{"compound": "low-density amorphous structure of InGaZnO4 at 4.75 grams per cubic centimetre", "system": "Zn atom (neighbours O at 1.87, 1.94, 2.00 and 2.11 Å; nearest metal Ga at 2.88 Å), defect-free, quenched sample 3", "method": "r2SCAN meta-GGA", "remark": "not checked against measurements; a learned potential made the glass", "initial-state chemical shift of the Zn 1s binding energy from its mean in the defect-free film [eV]": 0.01}